First-principles data

According to PET-OMat-S (machine-learned potential), hexagonal close-packed Zn (+2% uniaxial strain parallel to [0001]) (remark: doubtful: it relaxed to a cell whose proportions differ from the given one's by over 8%) has an energy relative to the unstrained cell of 0.229 meV/atom and a uniaxial stress, positive in tension of 0.254 GPa.
At the r²SCAN+D3(BJ)-ATM level, HfIn₂MgO₆ [P3̄m1] shows a calculated band gap of 1.94 eV.
At the DFT (PBEsol) level, NiAs-type CrTe (collinear AFM, moments changing sign from one (101̄0) plane to the next) shows a density of 7.027 g/cm³ and a mean distance to the nearest neighbour of 2.768 Å.
At the DFT (PBE) level, C₆Ta₅V [Pmmm] shows a calculated band gap of 0.00 eV.
At the DFT (PBE) level, Hf₂KO₆Y [P4/mmm] (remark: doubtful: it includes the strain energy of another functional's geometry) shows an energy of formation of -3.10 eV per atom.
According to PET-MAD-S 1.6 (machine-learned potential), ordered Ge₀.₂Si₀.₈C [P3m1] has a lowest optical phonon at the zone centre (negative if imaginary) of 132.8 cm⁻¹.
According to GFN1-xTB (tight binding), ordered Sn₀.₅Ge₀.₄Si₀.₁ [R3m] has a shear modulus (Hill average) of 18.58 GPa, a Young's modulus (Hill average) of 50.60 GPa, an elastic constant C11 of 85.80 GPa, an elastic constant C12 of 48.12 GPa, an elastic constant C13 of 46.41 GPa and an elastic constant C33 of 96.43 GPa.
According to DFT (LDA), HfN₅Ti₂V₂ [R3̄m] (+1.6% [0001] uniaxial strain, lateral dimensions fixed) has a density of states within about 0.2 eV of the Fermi level of 0.517 states/eV per atom.
At the PET-OMAD-S (machine-learned potential) level, NbSi₄TaTi₂ [Pmmm] shows a volume of 15.0 Å³ per atom.
According to DFT (PBE), 2H-AlN has a hole mass (harmonic mean over directions) of 0.679 m_e.
According to PET-OMAD-S (machine-learned potential), CSiTa [Fdd2] (1.5 GPa) (remark: doubtful: it relaxed to a cell whose proportions differ from the given one's by over 8%) has a volume of 11.6 Å³ per atom.
According to revPBE+SOC, double perovskite MgO₆Sr₂W [I4/m] (ε_biax = -1% in the (001) plane) (remark: doubtful) has a mean electron mass of 1.37 electron masses.